Relaxed structures from a DFT study of a free-standing 1.2 nm diameter [2-1-10] nanowire of Pd2Al3 (P-3m1); 30 atoms per repeat

They can include metastable forms, forms that only their symmetry keeps from distorting, and reference structures, such as a clean host or a free molecule. Many lattices were held, and may come from another functional.

A wire (18 Al and 12 Pd atoms), relaxed in PBEsol:
30
Lattice="4.2184 0 0 0 22.8 0 0 -11.4 19.7454" pbc="T F F"
Al 2.109 5.508 4.206
Al 2.109 3.192 5.546
Al 0 6.843 5.52
Pd 0 9.17 6.59
Pd 0 1.961 6.72
Pd 2.109 5.639 6.696
Al 2.109 0.84 7.009
Al 0 4.39 7.252
Al 2.109 8.08 7.266
Pd 0 6.804 8.219
Pd 2.109 10.332 8.248
Pd 2.109 3.242 8.255
Al 0 9.279 9.087
Al 0 2.115 9.208
Al 2.109 5.666 9.216
Al 2.109 3.221 10.723
Al 0 6.898 10.729
Al 2.109 10.288 10.705
Pd 0 9.276 11.605
Pd 0 1.926 11.716
Pd 2.109 5.618 11.678
Al 2.109 0.85 12.297
Al 0 4.421 12.359
Al 2.109 7.983 12.596
Pd 2.109 10.27 13.267
Pd 2.109 3.233 13.394
Pd 0 6.764 13.368
Al 0 9.23 14.17
Al 0 2.338 14.25
Al 2.109 5.623 14.284

A wire (18 Al and 12 Pd atoms), relaxed in r2SCAN:
30
Lattice="4.2184 0 0 0 22.8 0 0 -11.4 19.7454" pbc="T F F"
Al 2.109 5.485 4.196
Al 2.109 3.192 5.537
Al 0 6.83 5.514
Pd 0 9.175 6.568
Pd 0 1.931 6.724
Pd 2.109 5.646 6.681
Al 2.109 0.824 6.964
Al 0 4.374 7.224
Al 2.109 8.09 7.283
Pd 0 6.806 8.228
Pd 2.109 3.232 8.257
Pd 2.109 10.355 8.26
Al 0 9.28 9.089
Al 0 2.124 9.217
Al 2.109 5.656 9.217
Al 2.109 3.216 10.726
Al 0 6.91 10.738
Al 2.109 10.301 10.719
Pd 0 9.296 11.602
Pd 0 1.916 11.728
Pd 2.109 5.617 11.677
Al 2.109 0.831 12.245
Al 0 4.418 12.365
Al 2.109 7.995 12.605
Pd 2.109 10.283 13.298
Pd 2.109 3.219 13.415
Pd 0 6.765 13.377
Al 0 9.236 14.174
Al 0 2.373 14.273
Al 2.109 5.626 14.281
